{"compound": "bilayer of H-WSTe (S-W-Te from the bottom) on H-WSTe (Te-W-S from the bottom) midway between AbA BcB and AbA CaC stacking", "system": "bottom-up stacking notation, uppercase anions", "method": "r²SCAN+rVV10", "remark": "not checked against measurements", "energy difference ΔE with respect to the AbA BcB stacking order [meV per unit cell]": 17.31, "interlayer distance between facing atomic planes [Å]": 3.141}
{"compound": "bilayer of WSSe (S-W-Se from the bottom) on WSSe (Se-W-S from the bottom) with its upper layer shifted 1/6 of the cell's long diagonal from AbA AbA stacking", "system": "at +2% biaxial strain, sites lettered from the bottom, anions in capitals, AbA BcB is at 1/3", "method": "r²SCAN+rVV10", "remark": "not checked against measurements", "energy difference ΔE with respect to the AbA BcB stacking order [meV per unit cell]": 49.03, "interlayer distance between facing atomic planes [Å]": 3.441, "Δφ (electrostatic potential in vacuum, above minus below) [mV]": -11.4}
{"compound": "bilayer of H-MoSeTe (Te-Mo-Se from the bottom) on H-MoSeTe (Se-Mo-Te from the bottom) with its upper layer shifted 5/12 of the cell's long diagonal from AbA AbA stacking", "system": "sites lettered from the bottom, anions in capitals, AbA BcB is at 1/3", "method": "r²SCAN+rVV10", "remark": "not checked against measurements", "energy difference ΔE with respect to the AbA BcB stacking order [meV per unit cell]": 8.19, "interlayer distance between facing atomic planes [Å]": 3.735, "Δφ (electrostatic potential in vacuum, above minus below) [mV]": -19.0}